Crystal  Case  Method  Remark  Result
In-Ga-Zn oxide (amorphous, 1:1:4 metal atomic ratio)  Zn atom (bonded to 4 O; 3.56 Å from the defect) at an O vacancy holding one H (charge -1; as H on metal; the missing O was bonded to 1 In, 1 Ga and 1 Zn; nearest metals Ga at 2.0 Å, In at 2.1 Å, Zn at 2.4 Å, In at 3.2 Å and Zn at 3.5 Å)  r²SCAN  such values missed their lab check; a learned potential made the glass; it may ionize in a larger cell; metals trap two of the electrons, and in HSE06 such forms are almost never as stable as charge +1  C_Q(⁶⁷Zn) 28.6 MHz; quadrupolar asymmetry 0.36
reduced-density amorphous InGaZnO4 (ρ = 4.75 g cm⁻³)  Zn atom (bonded to 3 O and 1 H; to 4 O without the defect; 1.88 Å from the defect) at an O vacancy holding one H (charge +1; as H on metal; the missing O was bonded to 1 Ga and 3 Zn; nearest metals Ga at 1.7 Å, Zn at 2.0 Å, Zn at 2.3 Å, Zn at 2.6 Å and Ga at 3.8 Å)  LAK on r2SCAN geometries  such values missed their lab check; a learned potential made the glass  C_Q(⁶⁷Zn) 27.4 MHz
In-Ga-Zn oxide (amorphous, 1:3:6 metal atomic ratio)  Zn atom (bonded to 4 O; 3.85 Å from the defect) at an O vacancy (charge +2; the missing O was bonded to 1 Ga and 2 Zn; nearest metals Zn at 1.9 Å, Ga at 2.4 Å, Zn at 2.5 Å, Ga at 2.8 Å and Zn at 3.6 Å)  LAK on r2SCAN geometries  such values missed their lab check; a learned potential made the glass  C_Q(⁶⁷Zn) 19.7 MHz
amorphous In-Zn oxide (In:Zn = 1:3)  Zn atom (bonded to 4 O; 3.96 Å from the defect) at interstitial H (charge -1; as a hydroxyl; nearest metals In at 2.4 Å, Zn at 2.5 Å, Zn at 2.6 Å, Zn at 2.8 Å and Zn at 2.9 Å)  HSE06 on r2SCAN geometries  such values missed their lab check; a learned potential made the glass; it may ionize in a larger cell; metals trap two of the electrons, and in HSE06 such forms are almost never as stable as charge +1; includes a lasting rearrangement of the glass  C_Q(⁶⁷Zn) -29.1 MHz